Calculated properties

With r2SCAN+rVV10, we obtain for K<sub>3</sub>TlTh<sub>2</sub>S<sub>6</sub> in C2/m an electrons per atom (filled shells, K 3p) of 6.0, a band centre from the valence band top (filled shells, K 3p) of -13.56 eV, an electrons per atom (filled shells, Tl 6s) of 1.9, a band centre from the valence band top (filled shells, Tl 6s) of -3.79 eV, an electrons per atom (filled shells, Tl 6p) of 1.0 and an electrons per atom (filled shells, Th 6d) of 2.2. With r²SCAN, we obtain for YNi<sub>11</sub>Si in C2/m a magnetisation of 0.39 T and a spin polarisation at Fermi level of -62 %. Calculations on CaCu2Al2 in P4/nmm with r²SCAN yield a formation energy of -0.3 eV/atom. With r²SCAN, we obtain for PrAgPb in P6<sub>3</sub>mc an interband ε2 (0.5 eV) of 4.3, an interband ε2 (0.75 eV) of 17, an interband ε2 (1 eV) of 23, an interband ε2 (1.25 eV) of 19, an interband ε2 (1.5 eV) of 23 and an interband ε2 (2 eV) of 26.